β-Nb$_2$N by DFT-PBEsol => density 8.38 g/cm3, decomposition energy (negative if stable) -151 meV atom⁻¹, D(E$_F$) 0.38 per eV per atom [measured: Nb2N (phase not stated): density = 8.231 g/cm³ (X-ray density)]
calcium platinum silicide Ca$_2$Pt$_8$Si in Amm2, no. 38 by DFT (r2SCAN) => shear modulus 60 GPa, E-modulus 160 GPa
Ruddlesden–Popper Sn$_2$Ba$_3$O$_7$ by DFT (r2SCAN) => maximum directional lattice thermal conductivity at 300 K from the Boltzmann transport equation with r2SCAN 6.26 W/(m·K)
NiAs2O4 in P42/mbc by DFT (r2SCAN) => shear modulus 31 GPa, E-modulus 81 GPa
hafnium telluride Hf$_2$Te$_3$ in R-3, no. 148, (0001)-oriented surface by r2SCAN+rVV10 => E$_{vac}$ − E$_F$ 3.5 eV
Ti$_3$GeO$_8$ in Immm, no. 71 by hybrid DFT (HSE06) => computed VBM–CBM gap 3.1 eV
Cd2BeTe3 in Cc, (010) surface by r2SCAN+rVV10 => specific surface energy 0.4 J/m2
AgZn$_2$O$_4$B in P2$_1$/c, no. 14 by DFT (r2SCAN) => incompressibility 86 GPa
rubidium cadmium tin phosphide Rb$_2$Cd$_3$SnP$_4$ in Cm, no. 8, (11-1)-oriented surface by DFT (r2SCAN) => specific surface energy 0.4 J/m2
La2Zr2O5Se2 in I4/mmm by DFT (r2SCAN) => density 5.60 g/cm3, decomposition energy (negative if stable) 15 meV atom⁻¹, cohesive energy 6.83 eV/atom
delta-Gd$_2$Si$_2$O$_7$ in Pnma, no. 62 by Boltzmann equation in r2SCAN => wave-like tunneling fraction of the lattice thermal conductivity at 300 K from the Boltzmann transport equation with r2SCAN 7.03 %, average phonon linewidth-to-frequency ratio at 300 K from the Boltzmann transport equation with r2SCAN 1.80 %
CaAu2In in P63/mmc by DFT (r2SCAN) => ΔH$_f$ -0.7 eV/atom
yttrium zinc nitride Y$_3$ZnN in Pnma, no. 62, (100)-oriented surface by DFT (r2SCAN) => specific surface energy 1.4 J/m2
magnesium tantalum nitride MgTa$_2$N$_3$ in P6$_3$/mcm, no. 193 by G0W0 from HSE06 with spin-orbit coupling => signed inversion gap at the G0W0 level (negative when bands are inverted) -0.04 eV, energy margin of the topological classification (G0W0) 0.04 eV
wolframite WNiO$_4$ by HSE06, on the structure from r2SCAN+U => ion-clamped dielectric constant from the HSE06 hybrid functional 4.94
orthorhombic perovskite VScO$_3$ by Boltzmann equation in the hybrid HSE06 => off-diagonal fraction κ$_{OD}$/κ$_L$ at 300 K from phonon Boltzmann transport at the HSE06 level 17.24 %, phonon ⟨Γ/ω⟩ at 300 K (HSE06, BTE) 2.99 %
langasite-type NbGa$_3$Ba$_3$Si$_2$O$_{14}$ by Boltzmann equation in r2SCAN => wave-like tunneling fraction of the lattice thermal conductivity at 300 K from the Boltzmann transport equation with r2SCAN 14.41 %, κ$_L$ anisotropy (max/min) at 300 K from the r²SCAN phonon BTE 1.51, lowest directional κ$_L$ at 300 K (r2SCAN) 2.34 W/(m·K), average phonon linewidth-to-frequency ratio at 300 K from the Boltzmann transport equation with r2SCAN 2.57 %, BTE-calculated mean phonon thermal conductivity κ$_{ph}$ at 300 K using the r²SCAN functional 2.74 W/(m·K)
antiperovskite Sr$_3$GeO in Pnma, no. 62 by r2SCAN+rVV10 => density 4.59 g/cm3, decomposition energy (negative if stable) -22 meV atom⁻¹, cohesive energy 4.19 eV/atom
barium scandium oxide Ba$_2$Sc$_2$O$_5$ in Pbam, no. 55 by PBE0 (remark: without LO-TO splitting) => highest-frequency Γ mode without LO–TO splitting 733 1/cm
(123)-oriented BeCu$_2$GeSe$_4$ surface in I-4, no. 82 by DFT (r2SCAN) (remark: may be polar) => specific surface energy 0.5 J/m2
ordered Sc$_{1.5}$Ga$_{0.5}$N in P6$_3$/mmc, no. 194 by isotropic Eliashberg theory in r2SCAN => r2SCAN-based isotropic Migdal–Eliashberg critical temperature corrected for spin-orbit interaction where applicable 5.4 K
ordered Mg$_{0.25}$Cd$_{0.5}$Zn$_{0.25}$Se in I-4, no. 82 by r2SCAN+rVV10 => ΔH$_f$ -0.9 eV/atom
cesium zinc sulfide Cs$_2$Zn$_3$S$_4$ in Ibam, no. 72 by DFT (r2SCAN) => phononic thermal conductivity κ$_{ph}$ parallel to the crystallographic a axis at 300 K from the BTE at the r2SCAN level 1.92 W/(m·K), κ$_L$ along b at 300 K (r2SCAN, phonon BTE) 1.70 W/(m·K), lattice thermal conductivity along the c axis at 300 K (BTE, r2SCAN) 1.08 W/(m·K), phonon mean free path at which the normalized cumulative κ$_L$ reaches 0.5 (BTE with r2SCAN, T = 300 K) 19.5 nm, isotope-pure κ$_{ph}$ at T = 300 K, averaged over directions (BTE, r2SCAN) 1.58 W/(m·K), r2SCAN BTE 4ph share of heat-carrying phonon scattering at T = 300 K 11.4 %
tetragonal double perovskite WCdSr$_2$O$_6$ by DFT (r2SCAN) => cell volume per atom 14 Å³ per atom
K4CdAs2 in R-3m, bands: hse06, direction: fastest, kelvin: 300, field: 100, length: 50, screening: 0.0088 by ensemble Monte Carlo (on r2SCAN's valleys corrected by HSE06, with an input set by hand) (remark: with an input chosen by hand) => maximum electron drift velocity 0.75 10⁷ cm/s, electric field to reach 90% of the maximum electron drift velocity 5.2 kV/cm, field E$_{peak}$ of maximum electron drift velocity 6.7 kV/cm, relative decrease in electron velocity between the peak-velocity field and twice that field 33 %, electron drift velocity v$_d$ at E = 100 kV/cm 0.23 10⁷ cm/s, ensemble-averaged electron energy at a field strength of 100 kV/cm 0.771 eV
cesium thallium molybdenum fluoride Cs$_2$TlMoF$_6$ in Fm-3m, no. 225 by hybrid DFT (HSE06) => birefringence at 193 nm from the HSE06 band structure 0.000, refractive index n at 193 nm from the HSE06 band structure 2.28
Ba3(AsO4)2 in R-3m by r2SCAN+rVV10 => density 5.67 g/cm3, decomposition energy (negative if stable) -184 meV atom⁻¹, cohesive energy 5.33 eV/atom [measured: density = 5.612 g/cm³ (trigonal)]
Mg-Ir compound Mg$_3$Ir in P6$_3$/mmc, no. 194 by r2SCAN, with independent particles => k (film, λ = 193 nm) 1.33, n (film, λ = 193 nm) 1.27, layer thickness d (OD = 3, λ = 193 nm) 83 nm
TaNbO4 in I41md by hybrid DFT (HSE06) => cell volume per atom 12 Å³ per atom
Mo-Ru compound Mo$_4$Ru in R-3m, no. 166, (02-21)-oriented surface by DFT (r2SCAN) => specific surface energy 3.0 J/m2
ScPb in P4/mmm by DFT (r2SCAN) (remark: the magnetic order is undecided) => magnetic moment per atom 0.4 Bohr magnetons per atom
HfTaC2 in R-3m by DFT (r2SCAN) => ΔH$_f$ -0.9 eV/atom